r2SCAN+rVV10 predicts that La4BiSb2As (space group P2/m) has a states at the Fermi level per eV per atom of its element (As 4s) of 0.00 and a states at the Fermi level per eV per atom of its element (As 4p) of 0.037.
DFT-r2SCAN gives orthorhombic Y6SiS4 (space group Cmcm) a states at the Fermi level per eV per atom of its element (Y 4d) of 0.85, a states at the Fermi level per eV per atom of its element (Si 3p) of 0.12 and a states at the Fermi level per eV per atom of its element (S 3p) of 0.076.
DFT-r2SCAN predicts that cubic VMo2Cr (space group Fm-3m) has a states at the Fermi level per eV per atom of its element (V 3d) of 0.48, a states at the Fermi level per eV per atom of its element (Mo 4d) of 0.34 and a states at the Fermi level per eV per atom of its element (Cr 3d) of 0.68.
DFT-r2SCAN predicts that CaNiZn (space group Pnma) has a states at the Fermi level per eV per atom of its element (Ca 3d) of 0.32, a states at the Fermi level per eV per atom of its element (Ni 3d) of 0.40 and a states at the Fermi level per eV per atom of its element (Zn 3d) of 0.007.
DFT-r2SCAN predicts that Mg5Ag5Ga2 (space group C2/m) has a states at the Fermi level per eV per atom of its element (Ag 4d) of 0.030, a states at the Fermi level per eV per atom of its element (Ga 4s) of 0.087 and a states at the Fermi level per eV per atom of its element (Ga 4p) of 0.36.
DFT-r2SCAN gives hexagonal Zr10Ir3Pt3 (space group P-62m) a states at the Fermi level per eV per atom of its element (Zr 4d) of 1.02, a states at the Fermi level per eV per atom of its element (Ir 5d) of 0.29 and a states at the Fermi level per eV per atom of its element (Pt 5d) of 0.20.
DFT-r2SCAN predicts that Ni9InGa2 (space group P4/mmm) has a states at the Fermi level per eV per atom of its element (Ni 3d) of 0.62, a states at the Fermi level per eV per atom of its element (In 5s) of 0.13, a states at the Fermi level per eV per atom of its element (In 5p) of 0.14, a states at the Fermi level per eV per atom of its element (Ga 4s) of 0.11 and a states at the Fermi level per eV per atom of its element (Ga 4p) of 0.14.
DFT-r2SCAN predicts that orthorhombic V3Co3Pt2 (space group Pmmm) has a states at the Fermi level per eV per atom of its element (V 3d) of 0.98, a states at the Fermi level per eV per atom of its element (Co 3d) of 0.73 and a states at the Fermi level per eV per atom of its element (Pt 5d) of 0.24.